Within PBEsol, a (001) film of AuAg4 (about 10 Å thick ({100} on the underlying cubic axes), with Pd for the outermost Ag) is found to have a work function of 5.22 eV.
Within BEEF-vdW, Al5Co6Ta in Cmmm, orthorhombic is found to have a calculated band gap of 0.00 eV.
Within r2SCAN, Sc4PS4 in I4/m, tetragonal is found to have a volume of 19.9 Å³/atom.
Within PBEsol, the CeSrN2 (11-20) surface in R-3m, rhombohedral (10.8 Å slab) is found to have an ionization energy of 2.42 eV.
Within r2SCAN+SOC, Hf substituting for Ti (site 2 of 2) in Ti3NbGe8 in C222 (1 in 6) is found to have a density of states within about 0.4 eV of the Fermi level of 0.306 states/eV per atom.
the AgSO4 (100) surface in I-4, tetragonal (11.7 Å slab) was studied in r2SCAN, where its density of states within about 0.2 eV of the Fermi level equals 0.621 states/eV per atom.
the TaAsTe (001) surface in Immm, orthorhombic (19.3 Å slab) was studied in BLYP, where its work function equals 4.53 eV.
A neutral Nb vacancy in Ti5NbAl2C4 in P3m1 (48-atom cell) was studied in r2SCAN, where its mean outward shift of the defect site's first shell of neighbours equals 0.024 Å and its largest shift of a host atom equals 0.057 Å.